[DFT-r2SCAN] WC-type NbN, -2% biaxial strain in the (10-10) plane (remark: doubtful): electrical resistivity at 300 K = 26.0 μΩ·cm; vs experimental value: unstrained NbN (phase not stated): resistivity 78 μΩ cm
[HISS] MnHg3Se4 [P-42m]: computed E_gap = 0.97 eV
[DFT-PBEsol] cubic GaN, +1.2% biaxial strain in the (110) plane: computed direct gap Eg,dir = 1.534 eV; vs experimental value: unstrained GaN (sphalerite, F-43m): band gap 3.27 eV
[SevenNet-0 (machine-learned potential)] CaSnS2 [P4/mmm], +3% biaxial strain in the (001) plane, other dimensions held: elastic strain energy = 16.32 meV/atom, average in-plane stress (σxx + σyy)/2 (tensile > 0) = 3.287 GPa
[PET-OMAD-S+D3(BJ) (machine-learned potential)] Sr4N2HBr [R-3m] (remark: without LO-TO splitting): ω_max(Γ) = 829 cm⁻¹
[DFT-r2SCAN] MoAs2 [P-6m2]: lattice parameter along the a axis = 3.474 Å, lattice parameter c = 5.462 Å, volumetric mass density = 7.150 g cm⁻³, average nearest-neighbor distance ⟨dNN⟩ = 2.456 Å, average distance between As and its 4 nearest neighbours = 2.493 Å
[HSEsol] InAl3BiAs3 [Pm]: computed direct gap Eg,dir = 0.728 eV
[DFT-HSE06] Ga4Al2Sb3P3 [P3m1]: computed E_gap = 0.24 eV
[HISS] Rh2CuAl [Fm-3m]: softest optical mode frequency at q = 0 (negative if unstable) = 203.1 cm⁻¹
[DFT-r2SCAN] ordered Sn0.5Ge0.5O2 [Cmmm]: lattice parameter along the a axis = 6.437 Å, b = 6.551 Å, lattice parameter c = 3.050 Å, volumetric mass density = 6.593 g cm⁻³, average nearest-neighbor distance ⟨dNN⟩ = 1.924 Å, shortest Ge–X distance (X in the first shell) = 1.876 Å
[DFT-r2SCAN] La2Pd2GeAs [P-6m2]: electronic DOS in a window of about ±0.2 eV centered on the Fermi energy = 0.523 states/eV per atom
[vdW-DF] In5PAs3Sb [Imm2] (remark: doubtful: it includes the strain energy of another functional's geometry): formation energy = -0.17 eV atom⁻¹
[HISS+SOC] Hf2ZrSnSe8 [P3m1]: computed direct gap Eg,dir = 1.924 eV
[PET-MAD-S 1.6 (machine-learned potential)] Fr5HBr4 [I4/m] (remark: without LO-TO splitting): ω_max(Γ) = 265 cm⁻¹
[DFT-PBEsol] In5N2P2As [Imm2]: volume per atom = 21.3 A^3/atom
[DFT-PBEsol] Pt2Ge2TeS [P21], at 10 GPa: softest optical mode frequency at q = 0 (negative if unstable) = 92.39 cm⁻¹
[DFT-HSE06] ScO2 [C2/m] (remark: doubtful: it includes the strain energy of another functional's geometry): formation energy = -3.07 eV atom⁻¹
[PBEsol+DMFT] Ru2W3CN4 [P3m1], on the lattice of Ti2W3CN4: max. long-lived d moment (PM state) = 0.299 μ_B, maximum equal-time d-shell moment = 1.698 μ_B, quasiparticle mass renormalization = 1.200
[r2SCAN-L] Mg5PdAl [P4/mmm]: electronic DOS in a window of about ±0.2 eV centered on the Fermi energy = 0.331 states/eV per atom
[DFT-PBEsol] Co3Si [P63/mmc]: softest optical mode frequency at q = 0 (negative if unstable) = 52.63 cm⁻¹
[DFT-PBEsol] NaAuH2 [R-3m]: Hill shear modulus = 7.19 GPa, aggregate Young's modulus Y (VRH) = 19.49 GPa, C11 = 24.10 GPa, C12 = 15.84 GPa, C13 = 20.33 GPa
[PET-OMAD-S (machine-learned potential)] AuSb [Cmcm] (remark: doubtful: it relaxed to a cell whose proportions differ from the given one's by over 8%; without LO-TO splitting): ω_max(Γ) = 165 cm⁻¹
[PBEsol+DMFT] TiSnPtS6 [R3], +2.4% biaxial strain in the (0001) plane: max. long-lived d moment (PM state) = 0.000 μ_B, maximum equal-time d-shell moment = 1.390 μ_B
[r2SCAN+rVV10] Zr3S5Te [P31m]: hole effective mass (harmonic mean over directions) = 0.728 m0, ω_max(Γ) of the simulation cell = 318.2 cm⁻¹